Calculated properties

Formula & Symmetry & System & Theory & Remark & Calculated bandgap energy [eV] \\
\hline
Cu2 Hf2 In2 S1 Se5 & Pm, no. 6 & -3% uniaxial strain along [100] & DFT-PBEsol & doubtful: the gap is so narrow that the bands may be crossed or inverted & 0.08 \\
C4H8N2S4 & C2/m, no. 12 & - & rVV10 & - & 0.71 \\